Computed values

Within MACE-MPA-0 (machine-learned potential), a (010)-oriented LaO2 surface (Amm2, No. 38) (5.6 Å film) is found to have a surface energy of 1.0 J/m².
The (100) surface of YRh2Sn (I4/mmm) (11.1 Å film) was studied in TM (remark: doubtful: it includes the strain energy of another functional's geometry), where its surface energy equals 1.5 J/m².
Within PBEsol, a (010)-oriented RuSc2GeSi surface (C2/m, No. 12) (8.1 Å film) is found to have a surface energy of 2.1 J/m².
a (100)-oriented CuGdO3 surface (Pnma, No. 62) (9.4 Å film) was studied in PBEsol, where its surface energy equals 1.0 J/m².
a (010)-oriented HoH2O2Cl surface (P2_1/m, No. 11) (5.4 Å film) was studied in PBEsol, where its surface energy equals 0.6 J/m².
a (110)-oriented InCuPtMg surface (F-43m, No. 216) (11.2 Å film) was studied in HSE06 (remark: doubtful: it includes the strain energy of another functional's geometry), where its surface energy equals 1.0 J/m².
Within PET-OMat-S (machine-learned potential), a (010)-oriented Ti3Ta2C5 surface (Immm, No. 71) (6.5 Å film) is found to have a surface energy of 1.5 J/m².
Within r2SCAN, the (100) surface of HfNb2Sn (P21/m) (4.2 Å film) is found to have a surface energy of 2.0 J/m².
a (100)-oriented AgMo5 surface (P2/m, No. 10) (10.7 Å film) was studied in HISS (remark: doubtful: it includes the strain energy of another functional's geometry), where its surface energy equals 3.1 J/m².
a (100)-oriented MoW2Nb2Ta surface (Cmmm, No. 65) (9.6 Å film) was studied in optPBE-vdW (remark: doubtful: it includes the strain energy of another functional's geometry), where its surface energy equals 3.4 J/m².
Within PET-OMat-S (machine-learned potential), a (110)-oriented AlRhRuNb surface (P4mm, No. 99) (4.2 Å film) is found to have a surface energy of 2.0 J/m².
The (110) surface of Ti2CoGa (P4/mmm) (7.8 Å film) was studied in r2SCAN, where its surface energy equals 1.8 J/m².
Within WC, a (311)-oriented L12 InAg3 surface (7.5 Å film) (remark: doubtful: it includes the strain energy of another functional's geometry) is found to have a surface energy of 1.1 J/m².
a (110)-oriented TaYN2O surface (Pmc2_1, No. 26) (9.0 Å film) was studied in r2SCAN+rVV10, where its surface energy equals 2.4 J/m².
Within r2SCAN, a (110)-oriented InAu5 surface (P2/m, No. 10) (5.7 Å film) (remark: doubtful: the cells may differ in a second way, such as a distortion that only some of them made, so their differences needn't come from the stated change) is found to have a surface energy of 0.7 J/m².
a (010)-oriented HgAg2SiSe3Te surface (Cm, No. 8) (12.5 Å film) was studied in PET-OMAD-S (machine-learned potential), where its surface energy equals 0.3 J/m².
Within HSE06, a (10-10)-oriented Zn3S2Se surface (P31m, No. 157) (5.8 Å film) is found to have a surface energy of 0.4 J/m².
Within r2SCAN+SOC, a (100)-oriented La3As2S surface (Immm, No. 71) (8.5 Å film) is found to have a surface energy of 1.2 J/m².
Within HSE06, a (11-20)-oriented ZnSrSi surface (P6_3/mmc, No. 194) (8.5 Å film) (remark: doubtful: it includes the strain energy of another functional's geometry) is found to have a surface energy of 1.0 J/m².
Within PBEsol, the (111) surface of Ca8Rh (Fm-3m) (19.1 Å film) is found to have a surface energy of 0.4 J/m².
a (100)-oriented HgCdSSe surface (Pmn2_1, No. 31) (8.5 Å film) was studied in BEEF-vdW (remark: doubtful: it includes the strain energy of another functional's geometry), where its surface energy equals 0.2 J/m².
Within optB88-vdW, the (100) surface of FeIr2Rh (I-4m2) (3.8 Å film) (remark: doubtful: it includes the strain energy of another functional's geometry) is found to have a surface energy of 2.9 J/m².
Within PBEsol, the (11-20) surface of Pb2SnSTe2 (P3m1) (8.8 Å film) is found to have a surface energy of 0.3 J/m².
Within r2SCAN+SOC, the (101) surface of Mg5Pt3 (I4/mcm) (9.4 Å film) (remark: doubtful: it includes the strain energy of another functional's geometry) is found to have a surface energy of 1.1 J/m².
a (001)-oriented Ni5Pt6Mo surface (Immm, No. 71) (11.4 Å film) was studied in r2SCAN (remark: doubtful), where its surface energy equals 2.2 J/m².
Within LDA, a (10-10)-oriented Mo2Nb surface (P-3m1, No. 164) (7.8 Å film) (remark: doubtful: it includes the strain energy of another functional's geometry) is found to have a surface energy of 3.4 J/m².
a (110)-oriented ZnHgTe2 surface (I-42d, No. 122) (13.4 Å film) was studied in MS-B86bl (remark: doubtful: it includes the strain energy of another functional's geometry), where its surface energy equals 0.1 J/m².
Within r2SCAN, a (001)-oriented Ta3Sc2C4 surface (C2/m, No. 12) (13.7 Å film) is found to have a surface energy of 1.8 J/m².
Within r2SCAN, a (111)-oriented Rh6Sc2B surface (Fm-3m, No. 225) (18.3 Å film) is found to have a surface energy of 2.3 J/m².
a (100)-oriented SnAl2Sr3Ge surface (Imm2, No. 44) (10.8 Å film) was studied in HSE06 (remark: doubtful: it includes the strain energy of another functional's geometry), where its surface energy equals 0.9 J/m².
Within HISS, the (010) surface of MgBeSe2 (Cm) (3.8 Å film) (remark: doubtful: it includes the strain energy of another functional's geometry) is found to have a surface energy of 0.3 J/m².
The (110) surface of Zr2VN2 (C2/m) (8.2 Å film) was studied in HSE06 (remark: doubtful: it includes the strain energy of another functional's geometry), where its surface energy equals 2.7 J/m².